Q: What does B3LYP-D4/C-PCM give for the first transition state in the aqueous oxidation of the Si-Si bond of SiH3-SiH3 (a cluster model of silicon) by HO2⁻ (1 further explicit water, etchant at 1 mol/L, multistep oxidation; at this point: Si-O forms)?
A: The length of the Si–Si bond to the leaving group is 2.331 Å and the abs(ν_imag) is 58 cm-1.

Q: What does DD-PBE0 on HSE06 geometries give for a pair made of a Zr dopant on an Al site and a Si dopant on an Al site in wurtzite aluminium nitride (charge 0, spin 1, about C1 symmetry, nucleus: Zr with 5 N at 2.12 to 2.67 Å, part of the defect and with the most spin) (remark: hardly checked against measurements for such a metal; much of the isotropic part may be the PAW potential's error; the isotropic part is numerically unsure by about 3 MHz; the orbital term is left out, and may be large; the isotropic part lacks core polarization)?
A: The ⁹¹Zr isotropic hyperfine coupling constant is 75.1 MHz.

Task: estimate the B3LYP-D4/C-PCM result for the transition state for acid hydrolysis of the Ti-O bond of Ti(OH)3-OTi(OH)3 (a TiO2 cluster model) by H3O⁺ in water (4 further explicit waters, etchant at 1 mol/L, hydrolysis; at this point: Ti-O breaks).
Answer: d(Ti–O) for the bond to the leaving group 2.930 Å and abs(ν_imag) 100 cm-1

Task: estimate the r²SCAN+rVV10 result for polar o-Hf0.25Zr0.75O2 with 3.12% of the cations replaced by Si (cell and ions relaxed to zero stress, single Zr24Hf7SiO64 SQS cell).
Answer: effective coordination number of silicon 5.1, average bond length of Si 1.805 Å, effective coordination number of zirconium 6.6, average bond length of Zr 2.140 Å, effective coordination number of hafnium 6.6 and average bond length of Hf 2.122 Å